{"formula": "trigonal thallium tantalum oxide (TlTaO3)", "sg": "No. 163", "xc": "r²SCAN shifted to the HSE06 gap + SOC", "refractive index at 589 nm (across c)": 2.31, "refractive index at 589 nm (along c)": 2.26}
{"formula": "tetragonal Sc-Hf-Sn compound ScHf2Sn2", "sg": "No. 127", "xc": "DFT-r2SCAN", "net spin moment (with spin-orbit coupling) [μB per formula unit]": 0.42}
{"formula": "orthorhombic mercury antimonide (HgSb2)", "sg": "No. 63", "xc": "r²SCAN+rVV10", "calculated band gap [eV]": 0.00}
{"formula": "rhombohedral InSbS2", "sg": "No. 166", "xc": "r²SCAN+rVV10", "mean Bader charge (In) [e]": 1.43, "mean Bader charge (Sb) [e]": 0.50, "mean Bader charge (S) [e]": -0.97}
{"formula": "orthorhombic Mg-Ga compound MgGa4", "sg": "No. 74", "xc": "DFT-r2SCAN", "electrons per atom (filled shells, Ga 4s)": 1.2, "band centre from the Fermi level (filled shells, Ga 4s) [eV]": -5.70, "electrons per atom (filled shells, Ga 4p)": 2.1, "band centre from the Fermi level (filled shells, Ga 4p) [eV]": -3.87}
{"formula": "orthorhombic Mg-Ag-Au-Zn compound MgAgAuZn2", "sg": "No. 63", "xc": "DFT-r2SCAN", "calculated band gap [eV]": 0.00}
{"formula": "triclinic GaIBr", "sg": "No. 1", "xc": "r²SCAN+rVV10 shifted to the HSE06 gap", "onset of direct absorption at 1 per μm [eV]": 2.93, "calculated onset above band gap [eV]": 0.12, "onset of direct absorption at 10 per μm [eV]": 3.43, "direct absorption at 589 nm [per μm]": 0.00, "efficiency of an ideal solar cell 0.5 μm thick by direct absorption [%]": 5.2}
{"formula": "K6CrP4", "sg": "P63mc", "xc": "r²SCAN+rVV10", "field gradient Vzz (Cr) [×10²¹ V/m²]": 0.055, "field gradient's asymmetry (Cr)": 0.00, "quadrupole coupling size (Cr) [MHz]": 0.201, "highest NQR line (Cr) [MHz]": 0.100}
{"formula": "tetragonal silver bismuth chromium oxide (AgBiCr2O8)", "sg": "No. 82", "xc": "DFT-r2SCAN", "energy above hull [meV/atom]": 0.0, "cohesive energy [eV/atom]": 4.44, "density [g/cm³]": 6.10, "formation energy with spin-orbit coupling [eV/atom]": -1.489}
{"formula": "monoclinic palladium aluminum silicide (Pd8Al2Si)", "sg": "No. 12", "xc": "DFT-r2SCAN", "resistivity times mean free path along worst axis [×10⁻¹⁶ Ω m²]": 20.1}
{"formula": "hexagonal manganese chromium oxide (Mn3CrO8)", "sg": "No. 186", "xc": "DFT-HSE06", "calculated band gap [eV]": 2.01}
{"formula": "monoclinic barium silver titanium fluoride (BaAg2TiF8)", "sg": "No. 10", "xc": "DFT-r2SCAN", "field gradient Vzz (Ti) [×10²¹ V/m²]": 3.14, "field gradient's asymmetry (Ti)": 0.50, "quadrupole coupling size (Ti) [MHz]": 18.8, "highest NQR line (Ti) [MHz]": 3.92}
{"formula": "KCu2TcCl8", "sg": "P-1", "xc": "r²SCAN+U+rVV10", "quadrupole coupling size (Cu) [MHz]": 35.8, "highest NQR line (Cu) [MHz]": 18.7, "field gradient Vzz (Tc) [×10²¹ V/m²]": -7.34, "field gradient's asymmetry (Tc)": 0.33, "quadrupole coupling size (Tc) [MHz]": 22.9, "highest NQR line (Tc) [MHz]": 3.78}
{"formula": "MgZrO3", "sg": "Pnma", "xc": "r²SCAN + SOC", "valence spin splitting [meV]": 0.00, "valence spin splitting coefficient α [eV Å]": 0.00, "conduction spin splitting [meV]": 0.00, "conduction spin splitting coefficient α [eV Å]": 0.00}
{"formula": "tetragonal La-Cu-Zn-Ga compound LaCu2ZnGa", "sg": "No. 119", "xc": "DFT-r2SCAN", "formation energy [eV/atom]": -0.34}
{"formula": "rhombohedral chromium ruthenium fluoride (CrRuF6)", "sg": "No. 148", "xc": "DFT-HSE06", "calculated least direct gap [eV]": 2.77}